Computed values

* Te₅Se (100) (#5), film 5.9 angstroms in thickness: DFT-PBEsol specific surface energy 0.35 J m-2
* CdSnSbBi (112̄0) (#160), film 4.7 angstroms in thickness: PET-MAD-S 1.6 (machine-learned potential) specific surface energy 0.36 J m-2
* Ti₂GaAl (110) (#47), film 11.6 angstroms in thickness: PW91 (remark: doubtful: it includes the strain energy of another functional's geometry) specific surface energy 1.60 J m-2
* LiAg3Cl4 (C2/m), (100) surface, 6.4 Å film: DFT-PBE specific surface energy 0.23 J m-2
* CaZn₂Sb₂ (112̄0) (#164), film 9.0 angstroms in thickness: DFT-PBEsol (remark: doubtful: it includes the strain energy of another functional's geometry) specific surface energy 0.61 J m-2
* rocksalt LaSb (001), film 13.1 angstroms in thickness: DFT-PBEsol specific surface energy 0.58 J m-2
* Na₂ClF (110) (#123), film 13.3 angstroms in thickness: DFT-PBE specific surface energy 0.03 J m-2
* Ba2YTaO6 (Fm-3m), (110) surface, 8.9 Å film: DFT-r2SCAN specific surface energy 1.50 J m-2
* TiTaGe₂Si₂ (110) (#22), film 4.2 angstroms in thickness: DFT-PBEsol specific surface energy 1.51 J m-2
* Nb2WMo2 (C2/m), (100) surface, 6.5 Å film: PET-MAD-S 1.6 (machine-learned potential) specific surface energy 2.77 J m-2
* PdNi (112̄0) (#166), film 4.0 angstroms in thickness: DFT-PBE (remark: doubtful: it includes the strain energy of another functional's geometry) specific surface energy 1.71 J m-2
* Al₂GeSiO₇ (010) (#8), film 3.9 angstroms in thickness: DFT-PBEsol specific surface energy 2.20 J m-2
* FeB₄ (010) (#58), film 10.5 angstroms in thickness: DFT-PBEsol (remark: doubtful) specific surface energy 3.87 J m-2
* CuAu-type NaBi (110), film 9.7 angstroms in thickness: PET-OMAD-S (machine-learned potential) specific surface energy 0.28 J m-2
* GeSc2SeTe3 (Imm2), (100) surface, 5.8 Å film: DFT-r2SCAN (remark: doubtful: it includes the strain energy of another functional's geometry) specific surface energy 0.15 J m-2
* CoNi (112̄0) (#187), film 4.9 angstroms in thickness: DFT-PBEsol specific surface energy 2.90 J m-2
* HfSnO4 (C2/m), (100) surface, 15.8 Å film: MACE-MPA-0 (machine-learned potential) specific surface energy 1.26 J m-2
* TiAuCu₂ (110) (#123), film 6.7 angstroms in thickness: PET-OMat-S (machine-learned potential) specific surface energy 1.35 J m-2
* WAl₂ (100) (#65), film 7.3 angstroms in thickness: DFT-PBE (remark: doubtful: it includes the strain energy of another functional's geometry) specific surface energy 1.72 J m-2
* HfNi₂Si₂ (100) (#139), film 5.6 angstroms in thickness: WC (remark: doubtful: it includes the strain energy of another functional's geometry) specific surface energy 2.60 J m-2
* CoPtSi₄ (112̄0) (#166), film 7.7 angstroms in thickness: SevenNet-l3i5 (machine-learned potential) specific surface energy 1.24 J m-2
* TiNbO₄ (010) (#65), film 10.2 angstroms in thickness: WC (remark: doubtful: it includes the strain energy of another functional's geometry) specific surface energy 0.73 J m-2
* orthorhombic Bi2Se3 (Pnma), (001) surface, 17.1 Å film: MACE-MPA-0 (machine-learned potential) specific surface energy 0.20 J m-2
* body-centered cubic Nb (001), film 6.6 angstroms in thickness: DFT-PBE specific surface energy 2.57 J m-2 [experiment: Nb (Im-3m): mean surface energy 2.1 J/m² (high temperature, printed temperature unit doubtful)]
* BaCd₂Sb₂ (112̄0) (#164), film 4.9 angstroms in thickness: PBE+D4 (remark: doubtful: it includes the strain energy of another functional's geometry) specific surface energy 0.53 J m-2
* Ti3Mo4 (C2/m), (110) surface, 8.5 Å film: DFT-PBE specific surface energy 2.56 J m-2
* alpha-quartz GeO2 (P3221), (0001) surface, 5.8 Å film: DFT-PBE specific surface energy 1.53 J m-2
* PtRu₂GaAl₂ (100) (#65), film 10.6 angstroms in thickness: PW91 (remark: doubtful: it includes the strain energy of another functional's geometry) specific surface energy 1.86 J m-2
* omega-phase Ti (0001), film 4.7 angstroms in thickness: DFT-PBEsol (remark: doubtful: it includes the strain energy of another functional's geometry) specific surface energy 2.68 J m-2 [experiment: Ti (P63/mmc): mean surface energy 1.7 J/m²]
* Na₂PtH₆ (110) (#225), film 10.2 angstroms in thickness: SevenNet-l3i5 (machine-learned potential) specific surface energy 0.17 J m-2
* MgZn3O4 (Cm), (010) surface, 6.5 Å film: rigid-ion Morse (force field) specific surface energy 1.27 J m-2
* TiWSi₄ (110) (#22), film 6.1 angstroms in thickness: DFT-PBEsol specific surface energy 2.67 J m-2